Calculated properties

- Co (Fm-3m), open step along [11-2] on the (111) surface, unreconstructed, one layer high, from the vicinal (243) surface with terraces 7.3 Å wide: PBEsol relaxation-induced lowering of the step energy E_step per repeat unit along the edge 63 meV, additional missing neighbours per period along the step compared with the terraces (within 2.94 Å) 4, period along the step edge 4.24 Å, height difference between adjacent terraces 2.00 Å